First-principles data

PET-OMAD-S (machine-learned potential) predicts that CuAu-I ordered InGaAs2 (P-4m2) (remark: without LO-TO splitting) has a highest optical phonon frequency at Γ of 236 1/cm.